Relaxed structures from a DFT study of interstitial Cu at the Ga core of the perfect 60° dislocation in GaAs (F-43m)

They can include metastable forms and reference structures, such as a clean host or a free molecule. Learned potentials proposed many of the starting structures, and made any amorphous part.

The defect in the dipole's cell (As288CuGa288, charge -1), relaxed in r2SCAN:
577
Lattice="18.9511 -19.7375 -0.8986 22.6495 19.7375 0.508 0 0 16.0337" pbc="T T T"
As 24.784 -0.442 -0.215
As 23.002 -3.715 0.018
Ga 18.33 -2.881 0.002
Ga 25.305 -2.872 0.027
Ga 23.172 -6.175 0.144
As 16.095 -3.756 0.086
As 20.652 -16.856 0.205
Ga 23.029 -16.022 0.204
As 23.191 -13.554 0.234
As 25.607 -10.268 0.232
Ga 20.921 -9.454 0.222
As 20.866 -6.995 0.164
As 27.959 -6.906 0.213
Ga 16.261 -6.198 0.222
As 30.347 -3.393 0.2
Ga 16.118 -16.038 0.257
As 16.273 -13.584 0.32
Ga 25.554 -12.759 0.251
Ga 18.575 -12.743 0.261
As 18.618 -10.287 0.264
Ga 27.953 -9.425 0.273
Ga 30.3 -5.953 0.28
Ga 14.06 -9.488 0.381
As 14.006 -7.064 0.387
Ga 11.643 -3.021 0.414
As 11.137 -0.646 0.386
As 11.777 -10.3 0.505
Ga 32.928 -2.683 0.472
Ga 9.47 -6.373 0.617
As 33.592 -0.279 0.629
As 7.158 -7.054 0.721
As 9.469 -3.99 0.741
As 40.454 -0.436 0.661
Ga 35.965 0.428 0.656
As 36.464 2.861 0.822
Ga 5.17 -2.855 0.873
Ga 1.215 0.444 1.044
Ga 32.105 3.934 0.998
As 32.118 6.332 1.047
Ga 34.428 7.029 0.951
As 5.711 -0.438 1.071
Ga 8.136 0.332 1.066
As 8.823 2.747 1.138
As 29.86 3.119 1.195
Ga 27.565 7.055 1.226
Ga 29.809 10.275 1.16
Ga 11.356 3.455 1.268
As 11.313 6.008 1.253
Ga 13.649 6.931 1.33
As 13.654 9.453 1.278
As 27.52 9.482 1.251
Ga 16.001 10.277 1.35
Ga 25.33 13.591 1.34
Ga 25.451 3.726 1.411
As 18.402 6.154 1.413
As 25.312 6.177 1.354
Ga 20.71 6.983 1.41
As 20.667 9.445 1.378
Ga 22.972 10.282 1.352
As 23.026 12.74 1.378
As 16.064 12.763 1.352
Ga 18.424 13.56 1.393
As 25.503 16.044 1.417
As 14.442 -0.544 1.548
As 16.249 2.837 1.469
As 23.206 2.858 1.517
Ga 18.553 3.688 1.501
As 18.628 16.023 1.452
Ga 21.002 16.867 1.459
Ga 30.264 0.736 1.609
Ga 16.67 0.387 1.676
As 21.349 -0.442 1.764
Ga 23.605 0.417 1.755
As 28.161 -0.352 1.864
As 19.511 -3.719 2.029
Ga 21.786 -2.883 1.993
As 26.588 -3.661 2.072
Ga 14.929 -2.931 2.073
Ga 28.918 -2.726 2.119
As 17.2 -16.882 2.249
Ga 19.534 -16.023 2.216
Ga 22.035 -12.734 2.238
As 22.087 -10.27 2.228
Ga 24.417 -9.453 2.226
As 17.413 -7.018 2.227
As 24.379 -6.981 2.165
Ga 19.69 -6.174 2.16
Ga 26.704 -6.133 2.191
As 19.706 -13.565 2.258
Ga 15.165 -12.742 2.337
As 29.117 -10.309 2.296
Ga 17.474 -9.466 2.273
As 31.473 -6.871 2.31
As 15.19 -10.305 2.37
Ga 12.866 -6.27 2.409
Ga 33.852 -6.104 2.446
As 12.747 -3.856 2.397
Ga 10.632 -9.529 2.533
As 34.018 -3.622 2.493
As 10.609 -7.129 2.593
Ga 36.455 -2.854 2.56
Ga 32.46 0.68 2.643
Ga 6.073 -6.211 2.75
As 36.996 -0.43 2.67
Ga 39.366 0.42 2.669
As 6.16 -3.778 2.85
Ga 8.461 -3.096 2.788
Ga 35.426 3.762 2.841
As 35.525 6.191 2.931
As 2.278 -0.411 3.045
As 33.141 3.03 2.958
As 9.052 -0.728 3.091
Ga 4.654 0.439 3.075
As 5.207 2.868 3.104
Ga 7.654 3.625 3.137
Ga 30.985 7.098 3.078
As 30.96 9.505 3.139
Ga 28.739 3.911 3.195
As 7.759 6.117 3.162
As 28.699 6.318 3.235
Ga 10.138 6.899 3.235
As 12.667 2.708 3.311
As 24.112 9.452 3.346
Ga 12.485 10.335 3.26
Ga 26.397 10.294 3.275
As 26.426 12.734 3.323
Ga 13.146 0.236 3.431
As 26.575 2.918 3.446
Ga 14.987 3.64 3.429
As 14.876 6.127 3.359
As 21.882 6.159 3.418
Ga 17.204 6.97 3.403
Ga 24.164 7.001 3.362
As 17.177 9.448 3.364
Ga 19.507 10.267 3.381
As 19.57 12.732 3.396
Ga 21.899 13.567 3.391
Ga 24.433 16.895 3.435
As 19.764 2.858 3.532
Ga 22.041 3.702 3.506
As 22.098 16.025 3.456
As 17.892 -0.446 3.729
Ga 20.151 0.41 3.728
As 24.774 -0.431 3.822
Ga 26.986 0.502 3.782
As 23.005 -3.71 4.028
Ga 18.331 -2.881 4.011
Ga 25.308 -2.864 4.031
As 16.095 -3.756 4.096
As 20.645 -16.857 4.213
Ga 23.025 -16.023 4.212
As 23.188 -13.556 4.242
As 25.604 -10.271 4.24
Ga 20.92 -9.454 4.23
As 20.866 -6.994 4.173
As 27.954 -6.913 4.218
Ga 16.262 -6.197 4.231
Ga 23.172 -6.172 4.152
As 30.326 -3.419 4.191
Ga 16.109 -16.041 4.263
As 16.267 -13.586 4.327
Ga 25.552 -12.761 4.26
Ga 18.571 -12.744 4.268
As 18.616 -10.288 4.272
Ga 27.951 -9.43 4.281
Ga 30.295 -5.969 4.282
Ga 14.062 -9.487 4.389
As 14.007 -7.063 4.395
Ga 11.645 -3.022 4.422
As 11.139 -0.647 4.393
As 11.779 -10.297 4.513
Ga 32.874 -2.715 4.486
Ga 9.472 -6.373 4.625
As 7.16 -7.055 4.729
As 9.47 -3.99 4.75
As 40.428 -0.433 4.671
As 33.469 -0.293 4.651
Ga 35.884 0.438 4.661
As 36.448 2.862 4.827
Ga 5.173 -2.855 4.878
Ga 32.13 3.952 4.992
Ga 34.435 7.033 4.957
As 5.719 -0.439 5.076
Ga 8.141 0.332 5.072
Ga 1.199 0.444 5.054
As 8.825 2.747 5.145
As 32.125 6.345 5.058
As 29.882 3.137 5.178
Ga 29.813 10.272 5.168
Ga 11.357 3.456 5.275
As 11.314 6.008 5.26
Ga 13.649 6.932 5.338
Ga 27.561 7.072 5.263
As 13.654 9.454 5.285
As 27.519 9.494 5.273
Ga 25.331 13.589 5.34
Ga 25.439 3.747 5.44
As 18.403 6.153 5.42
As 25.307 6.192 5.372
Ga 20.711 6.981 5.416
As 20.668 9.443 5.384
Ga 15.999 10.282 5.357
Ga 22.973 10.279 5.357
As 23.028 12.736 5.382
As 16.06 12.771 5.357
Ga 18.422 13.564 5.402
As 25.507 16.041 5.419
As 16.251 2.837 5.478
As 23.203 2.864 5.536
Ga 18.554 3.687 5.51
As 18.62 16.027 5.461
Ga 20.994 16.867 5.469
As 14.444 -0.543 5.558
Ga 16.672 0.388 5.686
As 21.343 -0.441 5.783
As 28.252 -0.352 5.809
Ga 23.595 0.423 5.78
As 19.514 -3.717 6.038
Ga 21.789 -2.88 6.004
Ga 30.25 0.912 6.015
As 26.597 -3.651 6.079
Ga 14.93 -2.93 6.082
Ga 28.944 -2.759 6.13
Ga 19.531 -16.023 6.223
Ga 22.035 -12.733 6.246
As 22.089 -10.267 6.236
Ga 24.419 -9.449 6.234
As 17.415 -7.016 6.236
As 24.384 -6.974 6.172
Ga 19.692 -6.172 6.169
Ga 26.711 -6.129 6.197
As 17.193 -16.884 6.255
As 19.704 -13.564 6.265
Ga 15.172 -12.735 6.347
As 29.116 -10.311 6.304
Ga 17.477 -9.462 6.282
As 31.471 -6.876 6.316
As 15.194 -10.299 6.379
Ga 12.867 -6.269 6.418
As 12.748 -3.855 6.406
Ga 10.635 -9.528 6.542
Ga 33.849 -6.106 6.457
As 34.004 -3.62 6.504
As 10.611 -7.128 6.602
Ga 36.44 -2.853 6.568
As 36.929 -0.419 6.679
Ga 39.33 0.421 6.676
Ga 32.543 0.717 6.726
Ga 6.074 -6.207 6.756
Ga 8.462 -3.094 6.796
As 6.16 -3.775 6.857
Ga 35.45 3.78 6.854
As 35.531 6.205 6.943
As 2.289 -0.416 7.04
As 33.162 3.071 6.971
As 9.052 -0.726 7.099
Ga 4.661 0.438 7.076
As 5.209 2.867 7.11
Ga 7.655 3.624 7.144
Ga 30.993 7.102 7.092
As 30.962 9.507 7.15
Ga 28.774 3.882 7.229
As 7.76 6.117 7.17
Ga 10.138 6.898 7.244
As 12.666 2.709 7.319
As 28.715 6.299 7.252
Ga 12.485 10.331 7.268
Ga 26.387 10.319 7.283
As 26.422 12.752 7.33
Ga 13.144 0.237 7.438
Ga 14.986 3.64 7.437
As 14.876 6.127 7.366
As 21.877 6.162 7.429
Ga 17.204 6.969 7.409
Ga 24.156 7.01 7.377
As 17.178 9.446 7.367
As 24.109 9.46 7.357
Ga 19.508 10.264 7.387
As 19.573 12.728 7.399
Ga 21.903 13.563 7.396
Ga 24.438 16.889 7.439
As 19.762 2.861 7.544
As 26.595 2.919 7.454
Ga 22.038 3.706 7.522
As 22.104 16.02 7.456
As 17.892 -0.443 7.742
Ga 20.152 0.413 7.746
As 24.827 -0.424 7.819
Ga 27.052 0.509 7.771
As 23.015 -3.703 8.037
Ga 18.332 -2.878 8.021
Ga 25.323 -2.861 8.044
As 16.097 -3.754 8.104
As 20.65 -16.856 8.216
Ga 23.028 -16.022 8.217
As 23.189 -13.555 8.249
As 25.605 -10.27 8.248
Ga 20.924 -9.45 8.238
As 20.871 -6.989 8.181
As 27.953 -6.913 8.227
Ga 16.263 -6.195 8.24
Ga 23.178 -6.166 8.161
As 30.326 -3.431 8.212
Ga 16.119 -16.039 8.275
As 16.271 -13.583 8.337
Ga 25.553 -12.761 8.268
Ga 18.574 -12.741 8.278
As 18.62 -10.285 8.281
Ga 27.951 -9.431 8.29
Ga 30.296 -5.983 8.292
Ga 14.064 -9.484 8.399
As 14.008 -7.061 8.405
Ga 11.644 -3.02 8.431
As 11.138 -0.645 8.401
As 11.781 -10.294 8.524
Ga 32.856 -2.729 8.505
Ga 9.473 -6.37 8.633
As 40.454 -0.439 8.645
As 7.16 -7.048 8.736
As 33.415 -0.293 8.746
Ga 35.868 0.45 8.707
As 9.47 -3.987 8.758
As 36.454 2.868 8.842
Ga 5.173 -2.855 8.887
Ga 1.217 0.443 9.044
Ga 32.143 3.95 9.019
Ga 34.437 7.035 8.972
As 5.717 -0.439 9.084
Ga 8.139 0.332 9.081
As 32.126 6.345 9.075
As 8.824 2.746 9.154
As 29.913 3.103 9.236
Ga 29.812 10.282 9.174
Ga 11.356 3.455 9.284
As 11.313 6.007 9.269
Ga 13.649 6.93 9.346
Ga 27.55 7.098 9.251
As 13.654 9.451 9.293
As 27.514 9.514 9.269
As 18.401 6.155 9.429
As 25.309 6.193 9.376
Ga 20.708 6.984 9.427
As 20.667 9.445 9.393
Ga 16.001 10.273 9.361
Ga 22.972 10.282 9.369
As 23.027 12.739 9.393
As 16.065 12.759 9.358
Ga 18.426 13.557 9.404
Ga 25.33 13.593 9.354
As 25.506 16.044 9.43
As 16.247 2.839 9.486
As 23.215 2.865 9.542
Ga 18.55 3.69 9.519
Ga 25.455 3.746 9.457
As 18.629 16.02 9.453
Ga 21.005 16.863 9.468
As 14.44 -0.542 9.565
Ga 16.666 0.389 9.694
As 21.373 -0.433 9.788
As 28.278 -0.346 9.832
Ga 23.636 0.428 9.786
As 19.519 -3.712 10.046
Ga 21.796 -2.875 10.013
As 26.608 -3.644 10.094
Ga 14.93 -2.928 10.09
Ga 19.542 -16.019 10.229
As 22.092 -10.264 10.245
Ga 24.422 -9.445 10.243
As 17.418 -7.012 10.244
As 24.388 -6.969 10.182
Ga 19.696 -6.167 10.177
Ga 26.716 -6.124 10.21
Ga 28.959 -2.757 10.16
As 17.21 -16.879 10.262
As 19.711 -13.561 10.273
Ga 22.04 -12.729 10.254
As 29.116 -10.311 10.313
Ga 17.48 -9.458 10.29
As 31.474 -6.881 10.326
Ga 15.178 -12.73 10.357
As 15.197 -10.295 10.388
Ga 12.869 -6.264 10.426
As 12.748 -3.852 10.415
Ga 30.176 0.979 10.396
Ga 33.858 -6.127 10.457
As 34.03 -3.649 10.49
Ga 10.638 -9.519 10.551
As 10.613 -7.121 10.611
Ga 36.47 -2.866 10.566
As 37.037 -0.441 10.638
Ga 39.399 0.421 10.654
Ga 6.073 -6.208 10.767
Ga 8.461 -3.094 10.805
As 6.159 -3.775 10.867
Ga 32.602 0.741 10.878
Ga 35.475 3.787 10.873
As 2.283 -0.412 11.048
As 33.184 3.101 11.002
As 35.538 6.211 10.956
As 9.05 -0.727 11.109
Ga 4.658 0.439 11.085
As 5.208 2.868 11.118
Ga 30.99 7.126 11.1
Ga 7.654 3.624 11.152
Ga 28.793 3.982 11.244
As 7.759 6.117 11.178
As 28.698 6.373 11.243
As 30.965 9.527 11.156
As 12.665 2.709 11.328
Ga 10.138 6.897 11.252
Ga 12.486 10.328 11.277
Ga 26.389 10.31 11.296
As 26.423 12.746 11.342
Ga 13.142 0.237 11.447
Ga 14.984 3.641 11.446
As 14.874 6.128 11.376
As 21.878 6.162 11.436
Ga 17.203 6.969 11.419
Ga 24.159 7.007 11.386
As 17.177 9.446 11.377
As 24.109 9.457 11.366
Ga 19.507 10.265 11.397
As 19.572 12.73 11.408
Ga 21.901 13.566 11.406
Ga 24.437 16.894 11.448
As 19.762 2.861 11.548
As 26.628 2.943 11.462
Ga 22.038 3.705 11.527
As 22.103 16.024 11.465
As 17.892 -0.443 11.742
Ga 20.151 0.414 11.741
As 24.845 -0.413 11.846
Ga 27.073 0.525 11.788
As 23.02 -3.697 12.045
Ga 18.332 -2.878 12.027
As 16.097 -3.753 12.112
Ga 25.329 -2.855 12.059
As 20.652 -16.855 12.227
Ga 23.029 -16.022 12.227
Ga 20.927 -9.447 12.247
As 20.874 -6.986 12.189
As 27.959 -6.91 12.238
Ga 16.264 -6.194 12.248
Ga 23.181 -6.162 12.17
As 30.346 -3.421 12.231
Ga 16.137 -16.031 12.286
As 16.28 -13.577 12.345
As 23.191 -13.554 12.258
Ga 25.554 -12.76 12.276
Ga 18.582 -12.737 12.286
As 18.623 -10.281 12.289
As 25.607 -10.268 12.257
Ga 27.953 -9.428 12.298
Ga 30.304 -5.975 12.302
Ga 14.065 -9.482 12.408
As 14.009 -7.059 12.413
Ga 11.643 -3.019 12.44
As 11.136 -0.644 12.412
As 11.782 -10.29 12.532
Ga 32.911 -2.768 12.496
Ga 9.471 -6.371 12.643
As 7.159 -7.05 12.747
As 33.726 -0.391 12.664
As 40.455 -0.434 12.664
Ga 36.072 0.44 12.674
As 9.469 -3.987 12.767
Ga 5.171 -2.855 12.897
Cu 30.605 0.802 12.856
As 36.484 2.877 12.856
Ga 32.101 3.981 13.02
Ga 34.436 7.04 12.982
As 5.713 -0.438 13.093
Ga 8.137 0.332 13.09
Ga 1.216 0.444 13.059
As 32.122 6.369 13.081
As 8.822 2.747 13.163
As 29.909 3.042 13.15
Ga 29.81 10.279 13.187
Ga 11.355 3.455 13.293
As 11.313 6.008 13.278
Ga 27.552 7.088 13.279
As 13.654 9.453 13.304
As 27.514 9.507 13.289
As 18.401 6.155 13.438
As 25.308 6.185 13.385
Ga 13.648 6.931 13.356
Ga 20.709 6.983 13.435
As 20.666 9.445 13.402
Ga 16.001 10.274 13.373
Ga 22.972 10.282 13.377
As 23.026 12.74 13.402
As 16.064 12.76 13.372
Ga 18.425 13.556 13.414
Ga 25.33 13.592 13.363
As 25.504 16.045 13.439
As 16.248 2.837 13.494
As 23.209 2.865 13.545
Ga 18.551 3.688 13.526
Ga 25.454 3.735 13.459
As 18.634 16.019 13.467
Ga 21.008 16.868 13.479
As 14.442 -0.543 13.573
Ga 16.67 0.388 13.7
As 21.347 -0.44 13.785
Ga 23.6 0.424 13.783
As 28.398 -0.326 13.853
Ga 21.789 -2.88 14.018
As 19.514 -3.716 14.053
As 26.601 -3.653 14.103
Ga 14.929 -2.93 14.098
Ga 19.544 -16.02 14.242
As 24.386 -6.974 14.19
Ga 19.693 -6.171 14.185
Ga 26.712 -6.128 14.218
Ga 28.94 -2.747 14.162
As 17.214 -16.879 14.277
As 19.712 -13.561 14.283
Ga 22.039 -12.731 14.264
As 22.091 -10.266 14.253
As 29.117 -10.309 14.322
Ga 17.478 -9.461 14.299
Ga 24.421 -9.448 14.251
As 17.416 -7.015 14.252
As 31.473 -6.871 14.341
Ga 15.176 -12.734 14.364
As 15.195 -10.298 14.396
Ga 12.865 -6.269 14.435
As 12.747 -3.855 14.423
Ga 33.857 -6.121 14.474
As 34.035 -3.643 14.519
Ga 10.63 -9.529 14.559
As 10.609 -7.129 14.619
Ga 36.474 -2.862 14.578
Ga 32.719 0.701 14.572
As 37.053 -0.442 14.692
Ga 39.406 0.42 14.689
Ga 6.072 -6.207 14.776
Ga 8.46 -3.094 14.814
As 6.158 -3.775 14.877
Ga 35.446 3.779 14.879
As 33.155 3.075 14.974
As 35.536 6.204 14.96
As 9.049 -0.727 15.118
As 2.28 -0.411 15.063
Ga 4.655 0.439 15.096
As 5.208 2.868 15.128
Ga 30.974 7.104 15.11
Ga 30.393 0.355 15.217
Ga 7.654 3.625 15.161
Ga 28.791 3.836 15.193
As 7.76 6.117 15.187
As 28.709 6.265 15.235
As 30.956 9.508 15.168
As 12.665 2.708 15.336
Ga 10.138 6.899 15.261
Ga 12.485 10.334 15.288
Ga 26.389 10.313 15.308
As 14.875 6.127 15.384
As 21.878 6.161 15.445
Ga 17.204 6.969 15.428
Ga 24.16 7.004 15.391
As 17.177 9.447 15.388
As 24.109 9.456 15.374
Ga 19.508 10.266 15.406
As 19.571 12.731 15.419
As 26.421 12.748 15.352
Ga 21.9 13.567 15.415
Ga 13.143 0.236 15.455
As 26.603 2.879 15.456
Ga 14.985 3.64 15.455
Ga 22.037 3.703 15.532
As 22.101 16.026 15.477
Ga 24.436 16.893 15.46
As 19.76 2.86 15.556
As 17.891 -0.445 15.752
Ga 20.15 0.411 15.751
Ga 27.025 0.437 15.776
